Calculated properties

| crystal | system | theory | remark | local magnetic moment of the ejected fragment (atomic spheres) at 253.3 fs [μ_B] | local magnetic moment of the ejected fragment (atomic spheres) at 313.3 fs [μ_B] | local magnetic moment of the ejected fragment (atomic spheres) at 368.52 fs [μ_B] | local magnetic moment of the ejected fragment (atomic spheres) at 424.74 fs [μ_B] | local magnetic moment of the ejected fragment (atomic spheres) at 499.67 fs [μ_B] | local magnetic moment of the ejected fragment (atomic spheres) at 595.02 fs [μ_B] |
|---|---|---|---|---|---|---|---|---|---|
| hydroxylated monoclinic HfO2(001), with 7.6 bridging OH per nm², then modified (OH replaced by Br: 3.8 per nm²) | recoil ejection of HfBr from the surface, collective outward surface-normal recoil of 11.91 eV on HfBr with its co-shared ligands, 5 Hf-O and 1 Br-Hf substrate bonds, Hf 2.60 Å below the highest atom, 1.06 nm² cell, 0 K, one trajectory, ejecta = kicked atoms and ligands that came along, less those that separated | r2SCAN molecular dynamics | may be off, as the trajectory didn't conserve energy well | 0.00 | 0.00 | 0.00 | 0.00 | 0.00 | 0.00 |